{"formula": "hexagonal lithium phosphide", "sg": "P63/mmc", "xc": "GW (G0W0@PBEsol)", "computed E_g (direct) [eV]": 2.948}